disordered RuO2 layer on Ru(0001), with 3.8 OH per nm² (a model of ruthenium's native oxide), reaction Ru(EtCp)2 → C14H17Ru* + H* (by C-H scission, and then H2O leaves to the gas; Ru(EtCp)2 = bis(ethylcyclopentadienyl)ruthenium) at a full inhibitor layer of pyridine (bound by pyridine → pyridine*; 1.9 per nm²), 1.57 nm² cell, gas at 10 Pa by transition-state theory on r²SCAN+rVV10 (remark: not checked against measurements; one patch of a glass that a learned potential made; the reference layer relaxed to a lower form; with estimated vibrations) -> log10 of the net rate per site in s⁻¹, ignoring competing reactions (150 °C) -3.6, log10 of the net rate per site in s⁻¹, ignoring competing reactions (250 °C) -3.1, log10 of the net rate per site in s⁻¹, ignoring competing reactions (350 °C) -2.8